DFT results

r2SCAN meta-GGA run on polar Pca2₁ phase of Hf0.5Zr0.5O2 with 3.12 cat.% Mg and compensating vacancies on 1.56% of O sites, (111) film at -3% biaxial strain, one quasi-random Zr16Hf15MgO63 cell, uniform polarization reversal with the polar and spacer layers swapping roles (remark: the same calculation in r2SCAN+rVV10 missed its lab check; real films switch at far lower fields) finished: intrinsic coercive field from the path's steepest slope (forward) = 10.5 MV/cm, intrinsic coercive field from the path's steepest slope (backward) = 6.1 MV/cm
r2SCAN meta-GGA run on polar orthorhombic (Pca21) ZrO2 with Sr on 3.12% of the cation sites and compensating vacancies on 1.56% of the O sites, (111) film at -2% biaxial strain, one quasi-random Zr31SrO63 cell, uniform polarization reversal through the tetragonal structure (remark: the same calculation in r2SCAN+rVV10 missed its lab check; real films switch at far lower fields) finished: intrinsic coercive field from the path's steepest slope (forward) = 8.4 MV/cm, intrinsic coercive field from the path's steepest slope (backward) = 7.6 MV/cm
DFT-LDA run on polar orthorhombic (Pca21) ZrO2 with Ce on 6.25% of the cation sites, (111) film at 0% biaxial strain, one quasi-random Zr30Ce2O64 cell, uniform polarization reversal through the tetragonal structure (remark: the same calculation in r2SCAN+rVV10 missed its lab check; real films switch at far lower fields) finished: intrinsic coercive field from the path's steepest slope (forward) = 8.2 MV/cm, intrinsic coercive field from the path's steepest slope (backward) = 8.2 MV/cm
r2SCAN+rVV10 run on polar Pca2₁ phase of Hf0.5Zr0.5O2 with 6.25 cat.% La and compensating vacancies on 1.56% of O sites, (111) film at +2% biaxial strain, one quasi-random Hf15Zr15La2O63 cell, uniform polarization reversal with the polar and spacer layers swapping roles (remark: this method missed its lab check; real films switch at far lower fields) finished: intrinsic coercive field from the path's steepest slope (forward) = 7.4 MV/cm, intrinsic coercive field from the path's steepest slope (backward) = 4.1 MV/cm
r2SCAN+rVV10 run on HfO2 in the polar orthorhombic Pca2_1 phase, (001) film at -2% biaxial strain, uniform polarization reversal with the polar and spacer layers swapping roles (remark: this method missed its lab check; real films switch at far lower fields) finished: intrinsic coercive field from the path's steepest slope (forward) = 21.4 MV/cm, intrinsic coercive field from the path's steepest slope (backward) = 21.0 MV/cm
DFT-LDA run on polar orthorhombic (Pca21) Hf0.5Zr0.5O2 with Sc on 6.25% of the cation sites and compensating vacancies on 1.56% of the O sites, (111) film at 0% biaxial strain, one quasi-random Hf15Zr15Sc2O63 cell, uniform polarization reversal with the polar and spacer layers swapping roles (remark: the same calculation in r2SCAN+rVV10 missed its lab check; real films switch at far lower fields) finished: intrinsic coercive field from the path's steepest slope (forward) = 11.5 MV/cm, intrinsic coercive field from the path's steepest slope (backward) = 10.5 MV/cm
r2SCAN meta-GGA run on polar orthorhombic (Pca21) Hf0.5Zr0.5O2 with Ti on 3.12% of the cation sites, stress-free, one quasi-random Zr16Hf15TiO64 cell, uniform polarization reversal with the polar and spacer layers swapping roles (remark: the same calculation in r2SCAN+rVV10 missed its lab check; another path to the same state is lower; real films switch at far lower fields) finished: intrinsic coercive field from the path's steepest slope (forward) = 12.7 MV/cm, intrinsic coercive field from the path's steepest slope (backward) = 12.5 MV/cm
r2SCAN+rVV10 run on polar orthorhombic (Pca21) ZrO2 with Gd on 12.5% of the cation sites and Ta on 12.5% of the cation sites, stress-free, one quasi-random Zr24Gd4Ta4O64 cell, uniform polarization reversal through the tetragonal structure (remark: this method missed its lab check; real films switch at far lower fields) finished: intrinsic coercive field from the path's steepest slope (forward) = 6.9 MV/cm, intrinsic coercive field from the path's steepest slope (backward) = 8.2 MV/cm
DFT (PBEsol) run on polar orthorhombic (Pca21) ZrO2 with Ge on 6.25% of the cation sites, (111) film at 0% biaxial strain, one quasi-random Zr30Ge2O64 cell, uniform polarization reversal with oxygen crossing the cation planes, through Pbcm (remark: the same calculation in r2SCAN+rVV10 missed its lab check; real films switch at far lower fields) finished: intrinsic coercive field from the path's steepest slope (forward) = 16.4 MV/cm, intrinsic coercive field from the path's steepest slope (backward) = 17.5 MV/cm
r2SCAN meta-GGA run on La,Ge-codoped polar orthorhombic (Pca2_1) ZrO2 with La on 6.25% and Ge on 3.12% of the cation sites and compensating vacancies on 1.56% of the O sites, stress-free, one quasi-random Zr29La2GeO63 cell, uniform polarization reversal through the tetragonal structure (remark: the same calculation in r2SCAN+rVV10 missed its lab check; probably an upper bound; real films switch at far lower fields) finished: intrinsic coercive field from the path's steepest slope (forward) = 6.9 MV/cm, intrinsic coercive field from the path's steepest slope (backward) = 4.5 MV/cm
DFT (PBEsol) run on polar Pca2₁ phase of ZrO2 with 9.38 cat.% Zn and compensating vacancies on 4.69% of O sites, stress-free, one quasi-random Zr29Zn3O61 cell, uniform polarization reversal with oxygen crossing the cation planes, through Pbcm (remark: the same calculation in r2SCAN+rVV10 missed its lab check; real films switch at far lower fields) finished: intrinsic coercive field from the path's steepest slope (forward) = 14.4 MV/cm, intrinsic coercive field from the path's steepest slope (backward) = 11.4 MV/cm
DFT-LDA run on B-doped wurtzite AlN with B on 8.33% of cation sites, (0001) film at -3% biaxial strain, one quasi-random Al44B4N48 cell, uniform polarization reversal through the layered hexagonal structure (remark: the same calculation in r2SCAN+rVV10 missed its lab check; real films switch at far lower fields) finished: intrinsic coercive field from the path's steepest slope (forward) = 52.2 MV/cm, intrinsic coercive field from the path's steepest slope (backward) = 53.1 MV/cm
r2SCAN+rVV10 run on wurtzite AlN with Be on 12.5% of the cation sites and Si on 12.5% of the cation sites, stress-free, one quasi-random Al36Be6Si6N48 cell, uniform polarization reversal through the layered hexagonal structure (remark: this method missed its lab check; real films switch at far lower fields) finished: intrinsic coercive field from the path's steepest slope (forward) = 33.8 MV/cm, intrinsic coercive field from the path's steepest slope (backward) = 33.2 MV/cm
DFT (PBEsol) run on polar orthorhombic (Pca21) Hf0.5Zr0.5O2 with Ti on 18.8% of the cation sites, stress-free, one quasi-random Hf13Zr13Ti6O64 cell, uniform polarization reversal with the polar and spacer layers swapping roles (remark: the same calculation in r2SCAN+rVV10 missed its lab check; real films switch at far lower fields) finished: intrinsic coercive field from the path's steepest slope (forward) = 7.3 MV/cm, intrinsic coercive field from the path's steepest slope (backward) = 10.9 MV/cm
DFT-LDA run on HfO2:(Sc,F) in the polar Pca2₁ phase, 6.25% cation-site Sc and 3.12% anion-site F, stress-free, one quasi-random Hf30Sc2O62F2 cell, uniform polarization reversal with the polar and spacer layers swapping roles (remark: the same calculation in r2SCAN+rVV10 missed its lab check; another path to the same state is lower; real films switch at far lower fields) finished: intrinsic coercive field from the path's steepest slope (forward) = 23.2 MV/cm, intrinsic coercive field from the path's steepest slope (backward) = 17.5 MV/cm
DFT-LDA run on Sc-doped wurtzite AlN with Sc on 25% of cation sites, (0001) film at -2% biaxial strain, one quasi-random Al36Sc12N48 cell, uniform polarization reversal through the layered hexagonal structure (remark: the same calculation in r2SCAN+rVV10 missed its lab check; real films switch at far lower fields) finished: intrinsic coercive field from the path's steepest slope (forward) = 33.9 MV/cm, intrinsic coercive field from the path's steepest slope (backward) = 33.5 MV/cm
r2SCAN meta-GGA run on Er-doped wurtzite GaN with Er on 4.17% of cation sites, stress-free, one quasi-random Ga46Er2N48 cell, uniform polarization reversal through the layered hexagonal structure (remark: the same calculation in r2SCAN+rVV10 missed its lab check; real films switch at far lower fields) finished: intrinsic coercive field from the path's steepest slope (forward) = 37.4 MV/cm, intrinsic coercive field from the path's steepest slope (backward) = 37.5 MV/cm
DFT (PBEsol) run on polar Pca2₁ phase of HfO2 with 3.12 cat.% Sr and compensating vacancies on 1.56% of O sites, (111) film at +1% biaxial strain, one quasi-random Hf31SrO63 cell, uniform polarization reversal with oxygen crossing the cation planes, through Pbcm (remark: the same calculation in r2SCAN+rVV10 missed its lab check; real films switch at far lower fields) finished: intrinsic coercive field from the path's steepest slope (forward) = 20.4 MV/cm, intrinsic coercive field from the path's steepest slope (backward) = 18.5 MV/cm
DFT-LDA run on Ca-substituted polar orthorhombic ZrO2 with Ca on 3.12% of cation sites, having compensating vacancies on 1.56% and uncompensated vacancies on 1.56% of its O sites, stress-free, one quasi-random Zr31CaO62 cell, uniform polarization reversal with oxygen crossing the cation planes, through Pbcm (remark: the same calculation in r2SCAN+rVV10 missed its lab check; real films switch at far lower fields) finished: intrinsic coercive field from the path's steepest slope (forward) = 13.9 MV/cm, intrinsic coercive field from the path's steepest slope (backward) = 13.8 MV/cm
DFT (PBEsol) run on polar orthorhombic HfO2 (space group Pca2_1) with 12.5% of the cations replaced by In and 12.5% by Nb, stress-free, one quasi-random Hf24In4Nb4O64 cell, uniform polarization reversal with the polar and spacer layers swapping roles (remark: the same calculation in r2SCAN+rVV10 missed its lab check; real films switch at far lower fields) finished: intrinsic coercive field from the path's steepest slope (forward) = 12.6 MV/cm, intrinsic coercive field from the path's steepest slope (backward) = 12.9 MV/cm
r2SCAN+rVV10 run on polar orthorhombic (Pca21) HfO2 with Ba on 3.12% of the cation sites and compensating vacancies on 1.56% of the O sites, (111) film at -3% biaxial strain, one quasi-random Hf31BaO63 cell, uniform polarization reversal with oxygen crossing the cation planes, through Pbcm (remark: this method missed its lab check; real films switch at far lower fields) finished: intrinsic coercive field from the path's steepest slope (forward) = 17.2 MV/cm, intrinsic coercive field from the path's steepest slope (backward) = 20.2 MV/cm
r2SCAN meta-GGA run on polar Pca2₁ phase of HfO2 with 3.12 cat.% Ca and compensating vacancies on 1.56% of O sites, stress-free, one quasi-random Hf31CaO63 cell, uniform polarization reversal with oxygen crossing the cation planes, through Pbcm (remark: the same calculation in r2SCAN+rVV10 missed its lab check; real films switch at far lower fields) finished: intrinsic coercive field from the path's steepest slope (forward) = 19.1 MV/cm, intrinsic coercive field from the path's steepest slope (backward) = 19.1 MV/cm
r2SCAN+rVV10 run on Sn-doped polar orthorhombic (Pca2_1) ZrO2 with Sn on 3.12% of the cation sites and uncompensated vacancies on 1.56% of the O sites, stress-free, one quasi-random Zr31SnO63 cell, uniform polarization reversal with oxygen crossing the cation planes, through Pbcm (remark: this method missed its lab check; real films switch at far lower fields) finished: intrinsic coercive field from the path's steepest slope (forward) = 12.6 MV/cm, intrinsic coercive field from the path's steepest slope (backward) = 12.5 MV/cm
DFT (PBEsol) run on In-doped wurtzite Al0.67Sc0.33N with In on 8.33% of cation sites, stress-free, one quasi-random Al28Sc16In4N48 cell, uniform polarization reversal through the layered hexagonal structure (remark: the same calculation in r2SCAN+rVV10 missed its lab check; real films switch at far lower fields) finished: intrinsic coercive field from the path's steepest slope (forward) = 10.8 MV/cm, intrinsic coercive field from the path's steepest slope (backward) = 11.1 MV/cm